Q: What does PBEsol+DMFT give for a neutral Fe vacancy in Fe4Pt4Ni5 (P-1) (26-atom cell)?
A: The largest lasting magnetic moment of any d shell in the paramagnetic regime is 2.748 Bohr magnetons and the largest equal-time local magnetic moment of any d shell is 2.926 Bohr magnetons.

Task: estimate the PBEsol result for beryllium substituting for boron in BaB₂VO₆ (R3̄, No. 148) (substitution level 1/8).
Answer: DOS near EF (about ±0.4 eV) 0.274 states/eV per atom, spin polarisation near the Fermi level 92.07 %, net spin magnetization integrated over the cell 3 Bohr magnetons and maximum site-projected spin moment 0.820 Bohr magnetons

Task: estimate the r2SCAN result for a neutral missing oxygen atom (next to 1 Fe) in FeTiK₂O₆ (P4mm, No. 99) (relative to the pure elements, supercell of 40 atoms) (remark: doubtful).
Answer: formation energy 1.01 eV

Q: What does LDA give for a neutral copper-on-palladium antisite defect (next to 3 Cu, 5 In and 3 Ni) in In₂CuNiPd (P3m1, No. 156) (relative to the pure elements, supercell of 30 atoms) (remark: doubtful: it includes the strain energy of another functional's geometry)?
A: The formation energy is 0.84 eV.

Task: estimate the PBEsol result for IrKCs₂H₆ (Fm3̄m, No. 225).
Answer: min. optical phonon freq. at Γ (imag. as negative) 69.49 cm^-1, orientationally averaged electronic relative permittivity εr,∞ 3.690, polarization-averaged long-wavelength refractive index 1.921 and birefringence (ne − no) 0.000

Task: estimate the r2SCAN result for TiCrCN (P1̄, No. 2).
Answer: DOS near EF (about ±0.4 eV) 0.259 states/eV per atom and maximum site-projected spin moment 2.401 Bohr magnetons

Q: What does LDA give for the (001) surface of MnScGe (P4/nmm, No. 129) (film 13.4 angstroms in thickness)?
A: The DOS near EF (about ±0.2 eV) is 0.578 states/eV per atom, the spin polarisation near the Fermi level is -32.90 % and the maximum site-projected spin moment is 2.306 Bohr magnetons.

Task: estimate the MACE-MPA-0 (machine-learned potential) result for Al₈Ga₃InY₄ (I4/mmm, No. 139).
Answer: GH 48.53 GPa, E_Hill 116.8 GPa, highest phonon frequency at q = 0 for the cell used in the calculation 265.3 cm^-1, YGaAl₂–YInAl₂ mixing energy (P4/mmm endmembers as reference) 3.609 meV atom⁻¹, isotropic Poisson ratio (VRH) 0.204 and longitudinal wave velocity of the polycrystalline aggregate 5.281 km/s

Q: What does PBEsol give for the (110) surface of AlY₈ (I4/mmm, No. 139) (film 22.1 angstroms in thickness)?
A: The DOS near EF (about ±0.2 eV) is 1.657 states/eV per atom.

Q: What does LDA give for a neutral germanium-on-tin antisite defect in SnGeSi₄ (I4̄m2, No. 119) (relative to the pure elements, supercell of 30 atoms) (remark: doubtful: it includes the strain energy of another functional's geometry)?
A: The formation energy is -0.21 eV.

Task: estimate the HSE06 result for Cu₅NiPt₂ (P4̄m2, No. 115).
Answer: heat of formation -0.12 eV per atom

Task: estimate the r2SCAN result for bismuth substituting for tellurium (site 2 of 2) in Al₂CaTe₄ (Cccm, No. 66) (substitution level 1/16).
Answer: substitutional energy 2.13 eV